Q: What does r2SCAN on r2SCAN+rVV10 geometries give for a Cl atom (in ClMoO2; bonded to Mo) of reacted MoO2Cl2 (split into ClMoO2 (on Ni) and Cl (on Ni)) on pristine nickel (111) substrate (coverage 1.20 per nm²) (remark: other products may be lower)?
A: The atoms-in-molecules (AIM) charge on Cl in the ground state is -0.52 e, the Bader atomic charge q(Cl) in the core-hole final state, hole charge counted is 0.03 e and the increase in the adsorbate's Bader electron population with the core hole (an overestimate of the charge transfer) is 0.78.